Computed values

tetragonal P42/nmc ZrO2 with Sc substituting 12.5% of the cation sites and charge-compensating vacancies on 3.12% of the O sites (epitaxially strained to the (001) plane of the polar phase at -2% biaxial strain, in its own lowest-energy orientation, single Zr28Sc4O62 SQS) was studied in r2SCAN+rVV10 (remark: this method missed its lab check), where its average clamped static dielectric constant equals 35.6, its static εr normal to the film (constant strain, C4 axis along the film normal) equals 20.6, its smallest principal value of εr^S (static) equals 20.6, its intermediate principal value of the clamped static dielectric tensor equals 38.7 and its maximum principal value of the clamped static dielectric tensor (constant strain) equals 47.5.
A vacancy on the nitrogen sublattice (V_N) in cubic boron nitride (spin magnetic moments of 1 and 0 μB in charge states +2 and +1, respectively) was studied in r²SCAN (remark: this method missed its lab check), where its (2+/+) thermodynamic transition level above the valence band edge equals 0.11 eV and its (2+/+) thermodynamic transition level below the conduction band edge equals 4.89 eV.
Within CCSD(T)//ωB97X-D3(BJ), gas-phase abstraction from PtF6 by SiCl3 to form PtF5 and SiCl3F (remark: the same calculation in ωB97M-V missed its lab check on transition metals' reaction enthalpies; strong spin-orbit coupling is left out) is found to have a ΔrH(298 K) of -470.5 kJ/mol.
Within HSE06 ΔSCF on r2SCAN+rVV10 geometries, a surface Si atom (bonded to 3 Si, and to F of the adsorbate; 2.0 Å below the adsorbate-free surface's top heavy atom) beside reacted F2 (split into CH3F (with CH3 from the slab, with no bond to the surface) and F (on Si)) on CH3-terminated Si(111) (one CH3 per surface Si atom) (θ = 0.87 nm⁻²) (remark: other products may be lower) is found to have a Si 2p3/2 core ionization energy (relative to the vacuum level of the surface with no adsorbate, calibrated using one experimental peak) of 104.31 eV and a silicon 2p3/2 core-electron binding energy shift (ΔCEBE) from the same level in the substrate of 1.16 eV.
an intermediate of the gas-phase ligand exchange TiHCpCl2 + BH3 → TiH2CpCl + BH2Cl (singlet state, old and new bonds both present) was studied in PW6B95-D3(BJ)//ωB97X-D3(BJ) (remark: not checked against measurements), where its ΔH_298 with respect to the isolated reactants equals -99.9 kJ/mol.
Within r2SCAN+rVV10, ZrCl4 adsorbed at bare 4H-SiC (11-20) (molecular adsorption, coverage 0.93 nm⁻²) is found to have a surface deformation energy of 0.65 eV, a distortion energy of the adsorbate, E_dist,ads of 1.79 eV, an interaction energy of the deformed adsorbate and surface of -5.53 eV, a nonlocal vdW term of the adsorption energy of -0.58 eV, a zero-point energy change upon adsorption (ΔZPE) of 0.03 eV and a maximum adsorbate vibrational wavenumber (harmonic approximation) of 419 1/cm.
Within r2SCAN on HSE06 geometries, the strontium-tantalum pair (Sr_Zr–Ta_Zr) in m-zirconium dioxide (charge -2, spin 1/2, about C1 symmetry, nucleus: O with 1 Zr at 1.99 Å, 1 Ta at 2.00 Å and 1 Sr at 2.44 Å, 2.0 Å from the atom with the most spin) (remark: the sign means little, as η is near 1) is found to have a ¹⁷O quadrupolar coupling constant CQ of -1.70 MHz.
Within r2SCAN+rVV10//rev-vdW-DF2, an AlH(CH3) surface species on the mixed Al–Ni termination of NiAl(110) with cyclopentadienyl (Cp) preadsorbed at an areal density of 2.4 nm⁻² (slab cell with a surface area of 1.64 nm²) (remark: the same calculation in rev-vdW-DF2 missed its lab check on clean surfaces; the search may have missed a lower arrangement of the layer) is found to have a formation energy with respect to solid Al and gas-phase CH4 of -0.67 eV.
The reaction GaH* + F* + SiH4(g) → GaH2* + SiH3F(g) at a top Ga atom (originally bonded to 5 F) on five-coordinate site of GaF3(01-12) (2.01 nm² slab cell) was studied in rev-vdW-DF2//r2SCAN+rVV10 (remark: not checked against measurements; a state may be metastable), where its ΔE_uptake of the ligand equals 0.09 eV.
Within HSE, substitutional manganese on the magnesium site (Mn_Mg) in periclase (magnesium oxide) (spin magnetic moments of 3 and 4 μB in charge states +2 and +1, respectively) (remark: the carrier changes its orbital on the way; such barriers missed their lab check, and real ones can be far lower) is found to have a Marcus barrier for electron capture in charge state +2 of 1.72 eV, a classical hole-capture energy barrier from the crossing of the configuration-coordinate curves, initial charge +1 of 0.00 eV and a Marcus activation energy for hole capture by the defect in charge state +1 of 0.00 eV.
A surface O atom (bonded to 2 Al, and to Al of the adsorbate; accepting an H bond from O; 0.1 Å below the adsorbate-free surface's top heavy atom) beside the adsorbed product of the step O-AlMe(OiPr)* + O3 → O-Al(OiPr)(OOOMe)* (earlier: AlMe2(OiPr) monomer binds at O-H and loses Me as CH4) on hydroxyl-covered (0001) face of alpha-Al2O3 bearing 15.3 bridged OH groups per square nanometre (θ = 0.73 nm⁻²) was studied in r2SCAN ΔSCF on r2SCAN+rVV10 geometries (remark: its lab check passed, but had no case like this; the product may have lower forms), where its O 1s core ionization energy (relative to the vacuum level of the surface with no adsorbate, calibrated using one experimental peak) equals 533.88 eV, its oxygen 1s core-electron binding energy shift (ΔCEBE) from the same level in the substrate equals -0.36 eV, its initial-state term of ΔEB(O 1s) relative to the substrate line equals -0.72 eV and its screening component of the substrate-referenced oxygen 1s binding-energy shift equals 0.36 eV.
Cl_O in amorphous Ga-Zn oxide (Ga:Zn = 5:1) (site-averaged) was studied in HISS (remark: a learned potential made the glass; not checked against measurements), where its Fermi level, counted upwards from the conduction band minimum, at which the ion takes two electrons and parts into a neutral O vacancy and a distant ion (charge +1) equals -0.77 eV.